Within EAM (force field), Cu₅Au₃ (Cmmm) (under 12 GPa pressure) is found to have a lowest optical phonon at the zone centre (negative if imaginary) of 60.82 cm⁻¹. Ge₄SiC₃ (P3m1) was studied in MACE-MPA-0 (machine-learned potential), where its lowest optical phonon at the zone centre (negative if imaginary) equals 42.25 cm⁻¹. Within DFT (PBEsol), Sr4CdHgP2As2 (Pm) is found to have a lowest optical phonon at the zone centre (negative if imaginary) of 29.96 cm⁻¹. Within r²SCAN+D3(BJ), ZrBi₂CaO₆ (R3) (under 1.5 GPa pressure) is found to have a lowest optical phonon at the zone centre (negative if imaginary) of 76.89 cm⁻¹, a mean electronic relative permittivity of 5.244, a long-wavelength refractive index (mean over directions) of 2.290 and a birefringence (extraordinary less ordinary index) of -0.074. Within DFT (PBEsol), KCs₄F₅ (I4) is found to have a lowest optical phonon at the zone centre (negative if imaginary) of 39.29 cm⁻¹, a mean electronic relative permittivity of 2.368, a long-wavelength refractive index (mean over directions) of 1.539 and a birefringence (extraordinary less ordinary index) of 0.001. Within DFT (r2SCAN), In₆Hg₃Hf₂La (C2/m) is found to have a lowest optical phonon at the zone centre (negative if imaginary) of 39.95 cm⁻¹. antimony monohydride (SbH) (Ama2) was studied in r²SCAN+D3(BJ), where its lowest optical phonon at the zone centre (negative if imaginary) equals 35.32 cm⁻¹. RbBe2F5 (C2) (+4.5% shear strain between [010] and [100]) was studied in DFT (r2SCAN), where its lowest optical phonon at the zone centre (negative if imaginary) equals 56.91 cm⁻¹, its mean electronic relative permittivity equals 1.841 and its long-wavelength refractive index (mean over directions) equals 1.357. As measured, unstrained RbBe2F5 (phase not stated) has a refractive index of 1.332 (mean index). In₄As₃Bi (P4̄3m) was studied in PBEsol+D3, where its lowest optical phonon at the zone centre (negative if imaginary) equals 30.77 cm⁻¹. Within HISS, Ir₃V (Pm3̄m) is found to have a lowest optical phonon at the zone centre (negative if imaginary) of 130.0 cm⁻¹. Gd₃Te₂Se (P3̄m1) was studied in hybrid DFT (HSE06) (remark: not the ground state), where its lowest optical phonon at the zone centre (negative if imaginary) equals 69.75 cm⁻¹. Within DFT (PBEsol), Pb2CdS2Se (P-3m1) is found to have a lowest optical phonon at the zone centre (negative if imaginary) of 50.54 cm⁻¹. Cd₄SeTe₃ (Pm) (under biaxial strain of -1% in the (001) plane) was studied in DFT (PBEsol), where its lowest optical phonon at the zone centre (negative if imaginary) equals 25.04 cm⁻¹. L21 AlCu₂Ti (+3% [110] uniaxial strain) was studied in PET-OMat-S (machine-learned potential), where its lowest optical phonon at the zone centre (negative if imaginary) equals 129.4 cm⁻¹. PtRuO₄ (Cmmm) (under biaxial strain of +2.4% in the (001) plane) was studied in DFT (PBEsol), where its lowest optical phonon at the zone centre (negative if imaginary) equals 119.0 cm⁻¹. B2 MgAu (Pm3̄m) (under biaxial strain of +1.5% in the (001) plane) was studied in hybrid DFT (HSE06) (remark: doubtful: the k-mesh, or the interpolation on it, may be too coarse), where its lowest optical phonon at the zone centre (negative if imaginary) equals 187.8 cm⁻¹. Within hybrid DFT (HSE06), Zn₅CdMgTe₇ (R3m) is found to have a lowest optical phonon at the zone centre (negative if imaginary) of 20.32 cm⁻¹. TiMo₂Si₃ (Amm2) (-1.5% [010] uniaxial strain) was studied in MACE-MPA-0 (machine-learned potential), where its lowest optical phonon at the zone centre (negative if imaginary) equals 104.1 cm⁻¹. LaAl₂Ca (Fm3̄m) was studied in BLYP, where its lowest optical phonon at the zone centre (negative if imaginary) equals 132.6 cm⁻¹. Pt₂LuLa (Amm2) was studied in DFT (r2SCAN), where its lowest optical phonon at the zone centre (negative if imaginary) equals 64.43 cm⁻¹. Within PET-OMat-S (machine-learned potential), EuAuGe (P-6m2) (remark: doubtful: it relaxed to a cell whose proportions differ from the given one's by over 8%) is found to have a lowest optical phonon at the zone centre (negative if imaginary) of 67.14 cm⁻¹. Hf2GeSiO8 (Cmm2) was studied in DFT (PBEsol), where its lowest optical phonon at the zone centre (negative if imaginary) equals 77.07 cm⁻¹, its mean electronic relative permittivity equals 4.540 and its long-wavelength refractive index (mean over directions) equals 2.131. indium monosulfide (InS) (Pnnm) (under biaxial strain of -0.5% in the (100) plane) was studied in DFT (r2SCAN), where its lowest optical phonon at the zone centre (negative if imaginary) equals 40.56 cm⁻¹, its mean electronic relative permittivity equals 7.754 and its long-wavelength refractive index (mean over directions) equals 2.785. ZrAg₃NaSe₄ (P4̄3m) was studied in DFT (PBEsol), where its lowest optical phonon at the zone centre (negative if imaginary) equals 39.12 cm⁻¹, its mean electronic relative permittivity equals 5.995, its long-wavelength refractive index (mean over directions) equals 2.449 and its birefringence (extraordinary less ordinary index) equals 0.000.